According to DFT (PBEsol), the (11-20) surface of ScAlO3 (space group R3c) (5.1 Å film) has an electron affinity (EA) of 2.82 eV.
According to DFT (PBE), the (10-10) hexagonal NW surface (space group P6_3mc) (7.6 Å film) has an electronic density of states near the Fermi level (within about 0.4 eV) of 0.587 states/eV per atom.
At the PBE+D3(BJ) level, trigonal STeTi (space group P3m1) shows an electronic density of states near the Fermi level (within about 0.4 eV) of 0.437 states/eV per atom.
At the DFT (PBE) level, the (110) zinc-blende AlP surface (space group F-43m) (9.7 Å film) shows an electron affinity (EA) of 4.66 eV.
According to DFT (PBEsol), tetragonal ordered Ni3Ge0.5Si0.5 (space group P4/mmm) (remark: doubtful) has an electronic density of states near the Fermi level (within about 0.4 eV) of 0.525 states/eV per atom.
According to PBE0@PBE, a 2D slab of rhombohedral InSe (space group R3m) (2 layers) has a calculated lowest direct band-gap energy E_dir of 2.359 eV. When bulk InSe (rhombohedral, R3m) is measured, the smallest direct gap is 1.35 eV.
According to EAM (force field), the (10-10) hexagonal close-packed Ni surface (12.9 Å film) has a γ_surf of 1.86 J m-2. Experiment gives Ni (Fm-3m) a mean surface energy of 1.94 J/m² (at melting point, in vacuum, zero creep).
At the DFT (PBEsol) level, the (010) surface of InGaN2 (space group R-3m) (4.8 Å film) shows a WF of 4.63 eV.
At the mBJ level, orthorhombic BeCOSi (space group Pmm2) shows a calculated widest band gap in the vicinity of the Fermi level of 1.871 eV and a calculated energy gap between occupied and unoccupied states of 1.871 eV.
At the PBE+D3(BJ) level, the neutral point defect V_{Te} (site 2 of 6) in monoclinic BiSb3Te6 (space group Cm) (30-atom cell, from the pure elements) shows a defect formation enthalpy ΔH_f of 1.57 eV.
At the PBE+D3(BJ) level, hexagonal BrPV (space group P6_3mc) shows an atomic volume of 18.2 Å³ per atom.
According to PBE+D3(BJ), the neutral point defect Se_{S} in trigonal SSe3SnTi (space group P3m1) (24-atom cell, from the pure elements) has a defect formation enthalpy ΔH_f of 0.38 eV.